Calculated properties

the gas-phase reaction Ti(NMe2)3(acac) → Ti(NMe2)3 + acac (acac: acetylacetonato) was studied in ωB97M-V//PBE0-D3(BJ) (remark: not checked against measurements; unsure, as CCSD(T) disagrees), where its ΔH_diss(298 K) of the bond equals 414.4 kJ mol⁻¹, its ΔGr at 298 K and 1 bar equals 351 kJ mol⁻¹, its ΔGr at 500 K and 1 bar equals 306 kJ mol⁻¹ and its ΔGr at 700 K and 1 bar equals 262 kJ mol⁻¹.
A nearest-neighbor Au_Si–C_i pair in elemental silicon (charge 0, spin 3/2, about Cs symmetry, nucleus: Si with 4 Si at 2.32 to 2.36 Å, 3.31 Å from the atom with the most spin, mean of 2 alike) was studied in DD-PBE0 on HSE06 geometries (remark: a state with opposed spins is lower; the ground state is unsure; the isotropic part lacks core polarization), where its ²⁹Si isotropic hyperfine coupling constant equals -21.3 MHz and its b(²⁹Si) (A∥ = a + 2b) equals -2.01 MHz.
Within r2SCAN + T-matrix and Boltzmann transport, As_B in cubic boron monophosphide (neutral, 1e20 defects/cm³) (remark: this method missed its lab check; rough, as its electronic state depends on the k-points) is found to have a κL (300 K, defect mass perturbation only) of 168 W/(m·K) and a κ_lat at 300 K with the defect modeled as a pure force-constant perturbation of 172 W/(m·K).
the Σ7 (321) symmetric tilt boundary about [-111] in CsCl-type NiAl with silicon in place of aluminum (1.09 solute atoms per nm²) was studied in LAK + Landauer transport (remark: the same calculation in r2SCAN missed its lab check on pure metals' clean boundaries; may not be converged), where its segregation-induced change in GB specific resistance equals 0.031 fΩ m², its resistance-area product equals 0.822 fΩ m², its mean reflection coefficient for electrons equals 46.1 % and its conductance per area from the Landauer formula equals 0.5613 ×10¹⁵ S/m².
Within rev-vdW-DF2, CH3O* → CH3* + O* on Mo(321) (remark: this method missed its lab check) is found to have an ETS − EIS, with the adsorbed reactant as initial state of 1.31 eV.
loss of one Br atom from adsorbed AlH2Br to the surface, forming AlH2* and Br*, on Al-terminated Al3Ta(110) was studied in r2SCAN+rVV10//rev-vdW-DF2 (remark: this method puts whole depositions too far uphill), where its reaction energy relative to isolated adsorbed species, without coadsorbate interactions equals 0.59 eV.
Within optB88-vdW//rev-vdW-DF2, loss of one H atom from adsorbed HN(CH3)2 to the surface, forming N(CH3)2* and H*, on Si-terminated NbSi2(10-12) (remark: not checked against measurements) is found to have a reaction energy relative to isolated adsorbed species, without coadsorbate interactions of -0.62 eV.
Within DFT-r2SCAN, amorphous indium gallium zinc oxide (In:Ga:Zn = 2:1:2 in atomic ratio) with interstitial fluorine (charge -1, as a fluoride ion, with F bonded to In at 2.14 Å, In at 2.19 Å) (remark: a learned potential made the glass) is found to have an ω_max of the defect (harmonic, host fixed) of 370 cm-1 and a QTAIM charge of that F atom of -0.80 e.